DFT results

MnCoGe (Ima2, No. 46); r2SCAN; electron occupation of the 4p subshell per germanium atom: 3.3; mean energy of the filled germanium 4p states measured from the Fermi level: -4.36 eV
YbIrGe (Pnma, No. 62); r2SCAN; Re εr at 633 nm wavelength: 1.8; ε″(633 nm): 15
K₂BaCdBiSb (Pmc2₁, No. 26); r2SCAN+rVV10; CBM effective mass: 0.09 m_e
SrPdBr₅ (C2/c, No. 15); r2SCAN+rVV10; first-neighbor distance r(Pd–Br): 2.46 Å; first-neighbor distance r(Sr–Br): 3.05 Å